With DFT (r2SCAN), we obtain for H interstitial at the Si-core 30° Shockley partial dislocation in CSi (F-43m) (Burgers vector 1/6⟨112⟩, line along ⟨110⟩, glide plane (111), core structure: glide set, with its core atoms paired along the line, one defect per 12.3 Å of line) a d_NN(H) at the dislocation core, q = +1 of 1.50 angstrom, a Löwdin charge on H at the dislocation core in charge state +1 of -0.18 e, a separation between the most favourable binding site and the centre of the dislocation core in charge state +1 of 0.6 angstrom and an excess Voronoi volume of its most stable site in the clean dislocation core, for charge state +1 of 2.6 %.